First-principles data

compound, symmetry, case, functional, remark, "defect–dislocation binding energy at EF = EV + 0.21 eV, positive for attraction [eV]", "defect–dislocation binding energy at EF = EV + 0.54 eV, positive for attraction [eV]"
Si, Fd-3m, "Ge on Si's site at the Lomer edge dislocation, Burgers vector 1/2⟨110⟩, line along ⟨110⟩, glide plane (001), core structure: 5/7 ring, one defect per 15.4 Å of line", r²SCAN, this method missed its lab check; the crystal between the cell's cores is strongly sheared, 0.20, 0.20